First-principles data

At the DFT (r2SCAN) level, the F<sub>O</sub>-H<sub>i</sub> associate in o-hafnia (space group Pca2<sub>1</sub>) (charge -2, at a 3-fold site of O, C1 symmetry, local vibrational mode: the 2nd highest of 3) shows a proportion of the vibrational mode's kinetic energy localised on the hydrogen of the defect of 0.97.
At the DFT (r2SCAN) level, N on O's site next to Sc on Hf's site in HfZrO4 (space group Pc) (polar orthorhombic phase, Hf and Zr in alternate (001) planes, charge +3, at a 3-fold site of O, C1 symmetry, local vibrational mode: the highest of 2) shows a proportion of the vibrational mode's kinetic energy localised on the nitrogen of the defect of 0.61, a squared amplitude of the normalised mass-weighted eigenvector on one O atom at a distance of 1.35 Å from the defect N of 0.23 and a squared amplitude of the normalised mass-weighted eigenvector on one O atom at a distance of 1.37 Å from the defect N of 0.16.
At the DFT (r2SCAN) level, the Be<sub>In</sub>-Vac<sub>P</sub> associate in ZB indium(III) phosphide (charge 0, Cs symmetry, local vibrational mode: the highest of 9) shows a proportion of the vibrational mode's kinetic energy localised on the beryllium of the defect of 0.83, a greater of the fractional contributions to the mode kinetic energy from the 2 P neighbours 2.17 Å away from the Be of the defect of 0.09, a fraction of the mode's kinetic energy on a P atom 2.17 Å from the defect's Be atom (smaller fraction of 2 such atoms) of 0.08 and a displacement angle θ relative to ⟨110⟩ (defect Be) of 2 deg.
According to DFT (r2SCAN), the point defect C<sub>S</sub> in 2H-tungsten disulphide (2H polytype, at the measured lattice, charge -1, C3v symmetry, local vibrational mode: the highest of 2, 2-fold degenerate) has a proportion of the vibrational mode's kinetic energy localised on the carbon of the defect of 0.96.
According to DFT (r2SCAN), the S<sub>N</sub>-Vac<sub>N</sub> associate in wurtzite gallium(III) nitride (charge 0, Cs symmetry, local vibrational mode: the highest of 3, mainly a stretch of Ga-S, in a phonon gap) (remark: the structure may be metastable in r2SCAN) has a proportion of the vibrational mode's kinetic energy localised on the sulfur of the defect of 0.76, a kinetic energy fraction of the mode localized on a Ga neighbor at 2.27 Å from the defect S of 0.17 and a tilt of the defect S atom's oscillation direction away from the c-axis of 73 deg.
According to DFT (r2SCAN), the Si<sub>In</sub>-Zn<sub>Ga</sub> associate in CuAu-I ordered In<sub>0.5</sub>Ga<sub>0.5</sub>As (space group P-4m2) (In and Ga in alternate (001) planes (the real alloy is mostly random), charge 0, C1 symmetry, local vibrational mode: the highest of 3) has a proportion of the vibrational mode's kinetic energy localised on the silicon of the defect of 0.83, a squared amplitude of the normalised mass-weighted eigenvector on one As atom at a distance of 2.39 Å from the defect Si of 0.10, a squared amplitude of the normalised mass-weighted eigenvector on one As atom at a distance of 2.42 Å from the defect Si of 0.04 and a tilt of the defect Si atom's oscillation direction away from the c-axis of 39 deg.
According to DFT (r2SCAN), the Al<sub>Si</sub>-O<sub>i</sub> associate in 4H-silicon carbide (4H polytype, charge +1, Cs symmetry, local vibrational mode: the 4th highest of 4, an asymmetric Si-O-Al stretch, in a phonon gap) has a kinetic energy fraction of the mode localized on a C neighbor at 1.97 Å from the defect Al of 0.37, a proportion of the vibrational mode's kinetic energy localised on the oxygen of the defect of 0.19, a kinetic energy fraction of the mode localized on a Si neighbor at 1.73 Å from the defect O of 0.11, a mode KE fraction on one nearby Si of 0.07 and a kinetic energy fraction of the mode localized on a C neighbor at 1.33 Å from the defect O of 0.03.
According to DFT (r2SCAN), the B<sub>Mg</sub>-Ti<sub>Mg</sub> associate in rocksalt magnesia (charge +3, Cs symmetry, local vibrational mode: the 2nd highest of 4) has a proportion of the vibrational mode's kinetic energy localised on the boron of the defect of 0.74, a fractional contribution to the mode's kinetic energy from the largest contributor of 3 oxygen atoms 1.41 Å from the defect's boron of 0.14, a fraction of the mode's kinetic energy on an O atom 1.41 Å from the defect's B (2nd largest fraction among 3 such atoms) of 0.06, a fractional contribution to the mode's kinetic energy from the 3rd largest contributor of 3 oxygen atoms 1.41 Å from the defect's boron of 0.03 and a displacement angle θ relative to ⟨111⟩ (defect B) of 19 deg.
At the DFT (r2SCAN) level, the H<sub>i</sub>-H<sub>i</sub> associate in sphalerite zinc telluride (charge 0, nearly D2d symmetry, local vibrational mode: the 2nd highest of 4, mainly a rattling of the whole H2 molecule, 2-fold degenerate) shows a proportion of the vibrational mode's kinetic energy carried by the other atom of the defect's H pair of 0.51 and a fraction of the mode's kinetic energy on one of the two H atoms of the defect of 0.49.
According to DFT (r2SCAN), the H<sub>i</sub>-H<sub>i</sub> associate in rhombohedral LAO (charge +2, Ci symmetry, local vibrational mode: the 5th highest of 5, shared by the defect's H and H) has a fraction of the mode's kinetic energy on one of the two H atoms of the defect of 0.37, a proportion of the vibrational mode's kinetic energy carried by the other atom of the defect's H pair of 0.35 and an inclination to the c axis of the motion of one atom of the defect's hydrogen pair of 56 deg.
According to DFT (r2SCAN), the Se<sub>S</sub>-H<sub>i</sub> associate in 2H-molybdenum disulphide (2H polytype, at the measured lattice, charge -1, Cs symmetry, local vibrational mode: the highest of 3, mainly a stretch of S-H) has a proportion of the vibrational mode's kinetic energy localised on the hydrogen of the defect of 0.98, a squared amplitude of the normalised mass-weighted eigenvector on one S atom at a distance of 1.44 Å from the defect H of 0.02 and a tilt of the defect H atom's oscillation direction away from the c-axis of 51 deg.
According to DFT (r2SCAN), the Al<sub>La</sub>-Sr<sub>La</sub> associate in A-lanthana (charge -1, C1 but nearly Cs symmetry, local vibrational mode: the 2nd highest of 4, mostly of atoms other than the defect's Al) has a fractional contribution to the mode's kinetic energy from the largest contributor of 3 oxygen atoms 1.80 Å from the defect's aluminum of 0.49, a fraction of the mode's kinetic energy on an O atom 1.80 Å from the defect's Al (2nd largest fraction among 3 such atoms) of 0.18, a fractional contribution to the mode's kinetic energy from the 3rd largest contributor of 3 oxygen atoms 1.80 Å from the defect's aluminum of 0.12, a squared amplitude of the normalised mass-weighted eigenvector on one O atom at a distance of 1.79 Å from the defect Al of 0.11 and a proportion of the vibrational mode's kinetic energy localised on the aluminum of the defect of 0.09.
At the DFT (r2SCAN) level, the N<sub>O</sub>-Y<sub>Zr</sub> associate in monoclinic zirconium dioxide (charge +3, at a 3-fold site of O, C1 symmetry, local vibrational mode: the 2nd highest of 2, an asymmetric O-N-O stretch) shows a proportion of the vibrational mode's kinetic energy localised on the nitrogen of the defect of 0.60, a squared amplitude of the normalised mass-weighted eigenvector on one O atom at a distance of 1.37 Å from the defect N of 0.22 and a squared amplitude of the normalised mass-weighted eigenvector on one O atom at a distance of 1.35 Å from the defect N of 0.13.
According to DFT (r2SCAN), the H<sub>i</sub>-N<sub>i</sub> associate in wurtzite aluminum nitride (charge +1, C1 symmetry, local vibrational mode: the 2nd highest of 4, a bend or wag of H across its bond to N) has a proportion of the vibrational mode's kinetic energy localised on the hydrogen of the defect of 0.88, a fractional contribution to the kinetic energy of the mode from one nitrogen atom located 1.35 Å from the defect nitrogen of 0.07, a proportion of the vibrational mode's kinetic energy localised on the nitrogen of the defect of 0.04 and a tilt of the defect H atom's oscillation direction away from the c-axis of 51 deg.
According to DFT (r2SCAN), the Be<sub>Ga</sub>-Te<sub>Sb</sub> associate in cubic gallium antimonide (charge 0, C3v symmetry, local vibrational mode: the 2nd highest of 2) has a proportion of the vibrational mode's kinetic energy localised on the beryllium of the defect of 0.95 and a displacement angle θ relative to ⟨111⟩ (defect Be) of 0 deg.
At the DFT (r2SCAN) level, the C<sub>B</sub>-H<sub>i</sub> associate in zincblende boron nitride (charge -2, C1 but nearly Cs symmetry, local vibrational mode: the highest of 3, mainly a stretch of C-H) shows a proportion of the vibrational mode's kinetic energy localised on the hydrogen of the defect of 0.93, a proportion of the vibrational mode's kinetic energy localised on the carbon of the defect of 0.07 and a displacement angle θ relative to ⟨100⟩ (defect H) of 25 deg.
According to DFT (r2SCAN), the Si<sub>Ge</sub>-Li<sub>i</sub> associate in diamond-cubic germanium (space group Fd-3m) (at the measured lattice, charge +1, C2v symmetry, local vibrational mode: the 3rd highest of 6) has a proportion of the vibrational mode's kinetic energy localised on the lithium of the defect of 0.71, a proportion of the vibrational mode's kinetic energy localised on the silicon of the defect of 0.10, a greater of the fractional contributions to the mode kinetic energy from the 2 Ge neighbours 2.53 Å away from the Li of the defect of 0.06, a fraction of the mode's kinetic energy on a Ge atom 2.53 Å from the defect's Li atom (smaller fraction of 2 such atoms) of 0.05 and a displacement angle θ relative to ⟨110⟩ (defect Li) of 20 deg.
According to DFT (r2SCAN), the Nb<sub>W</sub>-H<sub>i</sub> associate in 2H-tungsten diselenide (2H polytype, at the measured lattice, charge 0, C2v symmetry, local vibrational mode: the 2nd highest of 4) has a proportion of the vibrational mode's kinetic energy localised on the hydrogen of the defect of 1 and a tilt of the defect H atom's oscillation direction away from the c-axis of 90 deg.
According to DFT (r2SCAN), the point defect Al<sub>Y</sub> in bixbyite yttria (charge +1, C1 but nearly C2 symmetry, local vibrational mode: the only one, mainly a stretch of O-Al) (remark: may lie within the host's longitudinal optical band) has a squared amplitude of the normalised mass-weighted eigenvector on one O atom at a distance of 1.83 Å from the defect Al of 0.44, a proportion of the vibrational mode's kinetic energy localised on the aluminum of the defect of 0.16, a mode KE fraction on one nearby O of 0.08 and a squared amplitude of the normalised mass-weighted eigenvector on one O atom at a distance of 1.84 Å from the defect Al of 0.02.
At the DFT (r2SCAN) level, the Ga<sub>Ti</sub>-H<sub>i</sub> associate in rutile (titania) (charge 0, C1 symmetry, local vibrational mode: the highest of 2, mainly a stretch of O-H) (remark: the perfect host has unstable modes in r2SCAN) shows a proportion of the vibrational mode's kinetic energy localised on the hydrogen of the defect of 0.94, a squared amplitude of the normalised mass-weighted eigenvector on one O atom at a distance of 0.98 Å from the defect H of 0.06 and a tilt of the defect H atom's oscillation direction away from the c-axis of 89 deg.
According to DFT (r2SCAN), the Vac<sub>Sn</sub>-H<sub>i</sub> associate in α-stannous oxide (charge -1, C1 but nearly Cs symmetry, local vibrational mode: the 3rd highest of 3, a bend or wag of H across its bond to O) has a proportion of the vibrational mode's kinetic energy localised on the hydrogen of the defect of 0.89, a squared amplitude of the normalised mass-weighted eigenvector on one O atom at a distance of 0.97 Å from the defect H of 0.07 and a tilt of the defect H atom's oscillation direction away from the c-axis of 89 deg.
According to DFT (r2SCAN), B on Ga's site next to Zn on Ga's site in zinc-blende GaAs (space group F-43m) (charge -1, Cs symmetry, local vibrational mode: the 3rd highest of 3) has a proportion of the vibrational mode's kinetic energy localised on the boron of the defect of 0.94, a proportion of the vibrational mode's kinetic energy carried by an As neighbour 2.19 Å away from the B of the defect (greater share of 2 such neighbours) of 0.02, a KE(As)/KE(mode) for As at 2.19 Å from defect B (lower ratio of 2 such atoms) of 0.02 and a displacement angle θ relative to ⟨110⟩ (defect B) of 0 deg.
At the DFT (r2SCAN) level, the C<sub>As</sub>-Vac<sub>As</sub> associate in zincblende aluminum arsenide (charge 0, Cs symmetry, local vibrational mode: the 7th highest of 11 found about its light atoms, mostly of atoms other than the defect's C, in a phonon gap) (remark: the defect has a further local mode, which wasn't calculated) shows a proportion of the vibrational mode's kinetic energy carried by an Al neighbour 2.04 Å away from the C of the defect (greater share of 2 such neighbours) of 0.30, a KE(Al)/KE(mode) for Al at 2.04 Å from defect C (lower ratio of 2 such atoms) of 0.29, a squared amplitude of the normalised mass-weighted eigenvector on one Al atom at a distance of 1.96 Å from the defect C of 0.07, a fraction of the mode's kinetic energy on a nearby As atom (larger contribution of 2 such atoms) of 0.04 and a normalised kinetic energy distribution (KED) weight of the As atom contributing less to the mode out of 2 nearby of 0.04.
According to DFT (r2SCAN), the Mg<sub>C</sub>-H<sub>i</sub> associate in cubic carbon (C) (space group Fd-3m) (charge -1, Cs symmetry, local vibrational mode: the 4th highest of 4, mostly of atoms other than the defect's H and Mg) (remark: may depend on the cell's size and k-points) has a fraction of the mode's kinetic energy on a C atom 1.78 Å from the defect's Mg atom (smaller fraction of 2 such atoms) of 0.03 and a kinetic energy fraction of the mode localized on a C neighbor at 2.28 Å from the defect Mg of 0.02.
According to DFT (r2SCAN), Al on Zn's site next to Mg on Zn's site in wurtzite ZnO (space group P63mc) (charge +1, Cs symmetry, local vibrational mode: the 4th highest of 9, mostly of atoms other than the defect's Al and Mg) has a fractional contribution to the mode's kinetic energy from the largest contributor of 4 oxygen atoms 1.79 Å from the defect's aluminum of 0.25, a fraction of the mode's kinetic energy on an O atom 1.79 Å from the defect's Al (2nd largest fraction among 4 such atoms) of 0.25, a fractional contribution to the mode's kinetic energy from the 3rd largest contributor of 4 oxygen atoms 1.79 Å from the defect's aluminum of 0.23 and a mode kinetic energy fraction on the 4th largest contributor of the 4 O neighbours 1.79 Å from the defect's Al of 0.22.